First-principles data

Task: estimate the r2SCAN meta-GGA result for the neutral Sb_Rh defect (site 2 of 3) in Sn3Rh4Sr2Sb (space group P-4m2) (30-atom host supercell).
Answer: mean density of states in a window of roughly ±0.4 eV centred on EF 0.504 states/eV per atom

Q: What does optB86b-vdW give for the (010) face of SnSrS2 (space group P21/m) (t_film = 10.4 Å)?
A: The electron affinity is 3.4 eV.

Task: estimate the r2SCAN meta-GGA result for the As_O defect (site 1 of 3) in α-lanthanum metaborate (1 out of 36).
Answer: ΔE_sub 7.9 eV

Q: What does r2SCAN meta-GGA give for the (110) face of Zn4Pd5Ta (space group P4/mmm) (t_film = 6.0 Å)?
A: The mean density of states in a window of roughly ±0.2 eV centred on EF is 0.360 states/eV per atom.

Task: estimate the HISS result for the W_Al defect in L21 AlFeCo2 (1 out of 8).
Answer: mean density of states in a window of roughly ±0.4 eV centred on EF 0.272 states/eV per atom, spin polarization near EF -0.11 %, total spin magnetic moment of the cell 43.31 μ_B and largest single-site spin moment (m_max) 3.317 μ_B

Q: What does r2SCAN meta-GGA give for AuPdV (space group I4mm)?
A: The formation enthalpy is -0.1 eV per atom.

Q: What does DFT (PBEsol) give for MoSi2C3 (space group P63mc)?
A: The mean density of states in a window of roughly ±0.4 eV centred on EF is 0.308 states/eV per atom.

Q: What does r2SCAN meta-GGA give for the B_C defect (next to 4 Sn) in GeSiCSn (space group Pmm2) (1 out of 8)?
A: The unit-cell parameter a is 3.615 Å, the lattice constant b is 3.776 Å, the c-axis lattice parameter is 10.82 Å, the mean distance between the dopant and its 4 nearest neighbours is 2.235 Å and the relative variation of the volume per atom is 0.329 %.

Task: estimate the r2SCAN meta-GGA result for Ga2SSe2 (space group Cm).
Answer: unit-cell parameter a 6.750 Å, lattice constant b 11.39 Å, c-axis lattice parameter 3.834 Å, mass per unit volume 4.508 g/cm3, mean NN distance 2.304 Å and average distance from Ga to its 4 nearest neighbors 2.391 Å

Task: estimate the r2SCAN meta-GGA result for S substituting for N (next to 3 Nb, 1 Ta and 2 Zr) in Zr4TaNb3N8 (space group Amm2) (1 in 16).
Answer: mean density of states in a window of roughly ±0.4 eV centred on EF 0.389 states/eV per atom

Q: What does r2SCAN+rVV10 give for Ni6Pt2LaCaB2 (space group P6/mmm) (remark: doubtful: the average over energy may be far from the value at the Fermi level itself, and can even change the other way)?
A: The mean density of states in a window of roughly ±0.4 eV centred on EF is 0.400 states/eV per atom.

Q: What does AM05 give for the neutral Rh_i defect in RhZrAs (space group F-43m) (24-atom host supercell) (remark: doubtful)?
A: The theoretical largest eigenvalue gap in the neighborhood of the Fermi level is 0.359 eV.